DFT results

triclinic C16H23N3O6 [P1] by HSE06 => theoretical bandgap energy 3.61 eV
Sr2MgTcO6 [Fm-3m] by HSE06 => theoretical bandgap energy 1.04 eV